elementary step HCOOH* + * → CHOH* + O* on Pt(111)
functional: rev-vdW-DF2
O-C separation at the saddle point for the dissociating bond: 2.21 Å
transition-state imaginary-mode wavenumber with immobile slab atoms, sign dropped: 247 1/cm
Bader charge on the adsorbate in the transition state (net): -0.37 e
change in forward activation energy on including zero-point energy: -0.04 eV

HCOOH* → CHOH* + O* step on Mo(110) with a PhCH3 precoverage of 1.1 nm⁻², in-plane cell area 1.75 nm²
functional: rev-vdW-DF2
O-C separation at the saddle point for the dissociating bond: 1.95 Å
transition-state imaginary-mode wavenumber with immobile slab atoms, sign dropped: 320 1/cm
Bader charge on the adsorbate in the transition state (net): -1.19 e
change in forward activation energy on including zero-point energy: -0.05 eV

bond cleavage in HCOOH* to yield CHOH* and O* on Ir(111) with an acetylacetonate adlayer of 3.1 ligands nm⁻², 1.61 nm² cell, acac: acetylacetonate
functional: rev-vdW-DF2
remark: the layer has a lower arrangement that the search missed; counts from the reactant's rearranged layer; the top may be too high, as its layer is in a higher form than the reactant's; the search may have missed a lower arrangement of the layer
O-C separation at the saddle point for the dissociating bond: 2.14 Å
transition-state imaginary-mode wavenumber with immobile slab atoms, sign dropped: 276 1/cm
Bader charge on the adsorbate in the transition state (net): -0.68 e
change in forward activation energy on including zero-point energy: -0.04 eV